Simulation summary

We ran RPA@r²SCAN on BiGaSeO6 (space group P312) and found that its E_form is -1.28 eV atom⁻¹.
We ran SOGGA on Sn2CdMgCs4 (space group C2/m, #12) and found that its E_form is -0.17 eV atom⁻¹.